DFT results

Formula  Symmetry  Functional  Result
GeNb2O6  R3m  HSE  theoretical least direct gap 2.99 eV; theoretical band gap with spin-orbit coupling 2.97 eV
nickel zirconium chloride NiZr6Cl15  Im-3m  r²SCAN  mean spins with what they induce (Ni) 0.96 μB
SrCaAg intermetallic  C2/m  r²SCAN  field gradient Vzz (Sr) -1.37 ×10²¹ V/m²; field gradient's asymmetry (Sr) 0.96; quadrupole coupling size (Sr) 10.1 MHz; highest NQR line (Sr) 1.55 MHz; field gradient Vzz (Ca) 0.84 ×10²¹ V/m²; field gradient's asymmetry (Ca) 0.27
TiFe6Si5  Immm  r²SCAN  resistivity times mean free path along worst axis 847 ×10⁻¹⁶ Ω m²
Ca3Mg2Al7 intermetallic  R-3m  r²SCAN  interband ε2 (3 eV) 15; interband ε2 (5 eV) 3.6
La2CuSbS5  Cmc21  r²SCAN  electron density of states mass 1.2 m_e; effective density of conduction states at 300 K 3.4e+19 per cm³; distance to the next conduction band 0.32 eV; hole mass 1.1 m_e; hole density of states mass 2.2 m_e; effective density of valence states at 300 K 8.2e+19 per cm³
rubidium zinc oxide RbZnO  Immm  HSE  theoretical band gap 1.86 eV
Ca3CuIrO6  C2/c  r²SCAN  mean Bader charge (Ca) 1.59 e; mean Bader charge (Cu) 1.03 e; mean Bader charge (Ir) 1.65 e; mean Bader charge (O) -1.24 e
copper tantalum fluoride CuTa2F12  P-1  r2SCAN+U+rVV10  other spins edge below the valence band top 0.63 eV; other spins edge above the conduction band bottom 2.50 eV
Cs3LaSb2O6  P-3m1  r²SCAN  volume 23.5 Å³/atom
MgRhIn4  Pmma  r²SCAN  colour CIELAB (L*) 85; colour CIELAB (a*) 0.00; colour CIELAB (b*) 2; colour CIELAB (C*) 2
PdCuZnAl intermetallic  P4mm  r²SCAN  states at the Fermi level 0.27 per eV per atom
Co3Ni2Pd intermetallic  C2/m  r²SCAN  mean Bader basin volume (Co) 10.7 Å³; mean Bader basin volume (Ni) 11.0 Å³; mean Bader basin volume (Pd) 14.9 Å³
Ba7Pd2In2 intermetallic  Cmmm  r²SCAN  plasma frequency 2.10 eV; rms Fermi velocity 2.82 ×10⁵ m/s; resistivity times mean free path 33.4 ×10⁻¹⁶ Ω m²; lowest plasma frequency 1.79 eV; highest plasma frequency 2.40 eV; resistivity times mean free path along best axis 27.2 ×10⁻¹⁶ Ω m²
Ca2Te2O7  Cm  r2SCAN shifted to the HSE06 gap  onset of direct absorption at 1 per μm 4.61 eV; theoretical onset above band gap 0.24 eV; onset of direct absorption at 10 per μm 4.68 eV; direct absorption at 589 nm 0.00 per μm; efficiency of an ideal solar cell 0.5 μm thick by direct absorption 0.0 %
Sr3LaMn2W2O12  P1  r2SCAN+U  energy above hull 12 meV/atom; density 6.82 g/cm³